First-principles data

Within transition-state theory on rev-vdW-DF2//r²SCAN+rVV10, the reaction HfCl4 → HfCl3* + Cl* at a full inhibitor layer of (dimethylamino)trimethylsilane (bound by SiMe3(NMe2) + H* → SiC3H9* + C2H7N; 3.4 per nm²) on amorphous InGaZnO4 with 6.9 OH per nm² (1.16 nm² cell, gas at 10 Pa) (remark: not checked against measurements; from a constrained structure, not a true saddle; one patch of a glass that a learned potential made; the slab has a lower form; with estimated vibrations) is found to have a log10 of the rate constant of the reaction from the adsorbed state in s⁻¹ (250 °C) of -4.2.

Mn on Ga's site at the intrinsic stacking fault on (111) in gallium(III) nitride (GaN) (space group F-43m, #216) (charge -1) was studied in DFT-r2SCAN (remark: not checked against measurements), where its segregation energy (on the site nearest the fault plane, negative if bound, from the side of the polar fault on which the guest's energy is lower) equals 0.129 eV and its segregation energy (on the lowest site near the fault, negative if bound, from the side of the polar fault on which the guest's energy is lower) equals -0.006 eV.

Within rev-vdW-DF2, an ordered monolayer of the thiol C4H10S (R-SH → RS* + H*, R = butyl, H* on a surface anion) on clean (-111) surface of monoclinic ZrO2 (2.25 molecules per nm², 1 per cell) (remark: this kind of calculation missed its lab check; such tilts were far too large) is found to have a tilt of the tails from the surface normal of 86 degrees.

a perovskite cell of 8 BaTiO3 units with 1 of its barium atoms replaced by calcium (stress-free) was studied in r²SCAN+rVV10 (remark: not checked against measurements), where its energy relative to 0.875 perovskite BaTiO3 + 0.125 perovskite CaTiO3 equals 65 meV per formula unit.

Within DFT-HSE06, N on O's site in amorphous In-Ga oxide (In:Ga = 3:1) (mean over 3 sites with 1 In + 2 Ga around the replaced O) (remark: a learned potential made the glass; not checked against measurements, and a related check on crystals missed; the RPA puts such levels lower in energy) is found to have a transition level below conduction band (+1/-1) of 0.37 eV.

Within DFT-HSE06, interstitial Mg in diamond cubic Si (space group Fd-3m) (with the pure elements as reservoirs) (remark: a lower state may be missing; not checked against measurements) is found to have a formation energy with Fermi level in mid gap of 1.97 eV, a most stable charge with Fermi level in mid gap of 2 e, a formation energy with Fermi level at valence band top (charge +2) of 0.82 eV and a formation energy with Fermi level at valence band top (charge +1) of 1.60 eV.

the gas-phase dissociative ionization e⁻ + GeH2Et2 → GeHEt2 + H⁺ + 2 e⁻ was studied in PBE0-D3(BJ)//ωB97X-D3(BJ) (remark: not checked against measurements), where its thermochemical threshold energy at 0 K equals 17.10 eV.

Within DFT-PBEsol, indium(III) phosphide (InP) (space group F-43m, #216) (in compression along [110], other stresses relaxed) (remark: past the first instability in r2SCAN) is found to have a true compressive stress (at 14% compressive strain) of 15.5 GPa, a true compressive stress (at 16% compressive strain) of 17.7 GPa, a true compressive stress (at 17% compressive strain) of 18.6 GPa, a true compressive stress (at 18% compressive strain) of 18.8 GPa, a true compressive stress (at 19% compressive strain) of 18.5 GPa and a true compressive stress (at 20% compressive strain) of 15.5 GPa.

Within rev-vdW-DF2, the dissociation step *RhH(CO)4 → *RhH(CO)3 + *CO on the (111) facet of Rh (remark: the barrier may be far too high, as the path may not begin at the reactant's lowest pose; it probably has a faster way to split) is found to have a Rh-C distance in the transition state (breaking bond) of 2.48 Å, a magnitude of the transition state's imaginary frequency (rigid slab) of 77 cm-1, a net Bader charge on the adsorbate in the transition state of -0.56 e and a zero-point correction to the forward barrier of 0.06 eV.

gaseous MoCl(NMe2) (name: chloro(dimethylamido)molybdenum) was studied in ωB97M-V//ωB97X-D3(BJ), where its Mo 5s share of the orbital emptied by vertical ionization equals 40 %, its Mo 4d share of the orbital emptied by vertical ionization equals 40 %, its N 2p share of the orbital emptied by vertical ionization equals 10 %, its share of the orbital emptied by vertical ionization that lies outside the free atoms' occupied shells equals 6 % and its root-mean-square radius of the orbital emptied by vertical ionization equals 1.7 Å.

SiClF2 adsorbed on CoSi(100) exposing both Co and Si atoms was studied in r²SCAN+rVV10//rev-vdW-DF2 (remark: the same calculation in rev-vdW-DF2 missed its lab check; the slab's lower magnetic state isn't used), where its formation energy (against HF(g), SiH4(g), HCl(g) and H2(g)) equals -4.88 eV.

MgCp2 adsorbed on bare θ-TaN(0001), ending in Ta (coverage 1.12 per nm², intact) was studied in vdW-DF2 (remark: the same calculation in r2SCAN+rVV10 missed its lab check; partly dissociated, with a bond stretched by over 18%; the surface is metastable, as it has a lower form; at best metastable, as a reacted form is lower in r2SCAN+rVV10), where its adsorption energy (negative if bound) equals -1.48 eV.